1T-ZrSe2 in P-3m1 by r2SCAN+D4 → volume 26.1 Å³/atom
Rb<sub>2</sub>In<sub>2</sub>(Te<sub>4</sub>O<sub>10</sub>)(TeO<sub>3</sub>)<sub>2</sub> in P-1, no. 2 by PBE+D3 → computed band gap 3.01 eV